## TeSeO4 (Cc), H_i, growth conditions giving the lowest defect formation energy
r2SCAN with HSE06 band edges results
ΔE_f(q = +1) with the Fermi energy at the VBM: -1.23 eV
ΔE_f(q = 0) with the Fermi energy at the VBM: 1.67 eV
ΔE_f(q = -1) with the Fermi energy at the VBM: 4.04 eV